DFT results

1. BaAl2Ga2O7 in P63/m: r²SCAN-L mean electron effective mass 0.38 electron masses
2. (0 0 1) Ca2 F8 Rh1 surface in C2/m, film thickness 12.7 Å: BEEF-vdW net magnetic moment 0.1 μB per atom
3. In4 N3 P1 in Pm, neutral nitrogen vacancy (V_N) (site 1 of 3), pure-element reservoirs, 32-atom supercell: LDA (remark: doubtful: it includes the strain energy of another functional's geometry) formation energy 1.7 eV
4. chalcopyrite ZnSnAs2 in I-42d, substitutional phosphorus on the arsenic site (P_As), 1-in-16 replacement: r²SCAN+rVV10+SOC (remark: doubtful: it includes the strain energy of another functional's geometry) substitution energy 0.0 eV
5. Al6 Fe1 Y2 in Fm-3m: r2SCAN (remark: doubtful) bulk modulus 86 GPa
6. pyrite-type PbO2: HSE06 (remark: doubtful: the k-mesh, or the interpolation on it, may be too coarse) calculated gap between filled and empty levels 0.020 eV
7. Ta3WCu4Al4 in Cm, neutral Ta vacancy (next to 5 Al, 7 Cu, 3 Ta and 1 W), 36-atom cell: PBEsol density of states within about 0.4 eV of the Fermi level 0.479 states/eV per atom
8. (11-20) Cl6 In1 Li2 Rb1 surface in R-3, film thickness 6.4 Å: HSE06 electron affinity 3.3 eV